Simulation summary

r2SCAN meta-GGA run on ScPdAl₃ (space group Pnma) finished: principal component of the electric field gradient at the scandium site = 2.06 ×10²¹ V/m², EFG asymmetry parameter η at the Sc site = 0.40, absolute value of the nuclear quadrupole coupling constant of scandium = 10.9 MHz, highest NQR transition frequency for Sc = 2.31 MHz, principal component of the electric field gradient at the palladium site = 2.90 ×10²¹ V/m², EFG asymmetry parameter η at the Pd site = 0.07
r2SCAN meta-GGA run on Ba2Au4GaSi3 (space group P-4m2) finished: principal component of the electric field gradient at the barium site = 3.35 ×10²¹ V/m², EFG asymmetry parameter η at the Ba site = 0.35, absolute value of the nuclear quadrupole coupling constant of barium = 19.1 MHz, highest NQR transition frequency for Ba = 9.77 MHz, principal component of the electric field gradient at the gallium site = -4.89 ×10²¹ V/m², EFG asymmetry parameter η at the Ga site = 0.00
r2SCAN meta-GGA run on LuO(OH) (space group P21/m) finished: principal component of the electric field gradient at the lutetium site = -4.51 ×10²¹ V/m², EFG asymmetry parameter η at the Lu site = 0.09, absolute value of the nuclear quadrupole coupling constant of lutetium = 381 MHz, highest NQR transition frequency for Lu = 81.5 MHz, principal component of the electric field gradient at the hydrogen site = 4.48 ×10²¹ V/m², EFG asymmetry parameter η at the H site = 0.00
r²SCAN+rVV10 run on C6H5Ag2BrO5S (space group P21/c) finished: principal component of the electric field gradient at the sulfur site = -1.45 ×10²¹ V/m², EFG asymmetry parameter η at the S site = 0.83, absolute value of the nuclear quadrupole coupling constant of sulfur = 2.43 MHz, highest NQR transition frequency for S = 1.35 MHz, principal component of the electric field gradient at the bromine site = 70.0 ×10²¹ V/m², EFG asymmetry parameter η at the Br site = 0.12